{"formula": "Mn-Co-Ga compound MnCo2Ga8", "sg": "Cmmm", "xc": "r2SCAN", "elongation of the equilibrium shape": 1.13, "flatness of the equilibrium shape": 1.013, "share of the equilibrium shape on its main form of face [%]": 23, "mean surface energy of the equilibrium shape [J/m²]": 1.16, "formation energy of a 5 nm particle [eV per atom]": 0.000, "sphericity of the equilibrium shape": 0.95}
{"formula": "Pb3(AsO4)2", "sg": "P21/c", "xc": "r2SCAN", "bulk modulus [GPa]": 48}